Computed values

With HSE06@PBE, we obtain for ordered In0.75Ga0.125Al0.125N (P3m1) (uniaxially strained by -3% along [0001]) a theoretical band gap of 1.4 eV.